SiGe (Ge fraction 0.96875)/ZnSSe (Se fraction 0.625) interface, (110) orientation, at the in-plane lattice constant of Ge | HSE06 with spin–orbit coupling (remark: this method failed a lab check: barrier for electrons) | barrier height for electrons going from Si0.03125Ge0.96875 to ZnS0.375Se0.625 -0.004 eV